DFT results

monoclinic ZrMoTiSe3Te3 [No. 8]; LDA (remark: doubtful: it includes the strain energy of another functional's geometry); formation energy referenced to the Cm phases of Mo2TiSe3Te3 and Zr2TiSe3Te3: 74.29 meV/atom